DFT results

| formula | case | method | remark | adsorption energy, defined as E(adsorbate/surface) − E(surface) − E(free adsorbate) [eV] |
|---|---|---|---|---|
| adsorbed acacH (enol) on the bare RuAl(110) surface | coverage 1.00 per nm², intact | rev-vdW-DF2 | the same calculation in r2SCAN+rVV10 missed its lab check | -1.62 |
| NH₃ on GaN(101̄0) with OH on all top Ga sites and H on all top N sites, one per site | coverage 1.01 per nm², intact | rev-vdW-DF2//r²SCAN+rVV10 | not checked against measurements | -0.51 |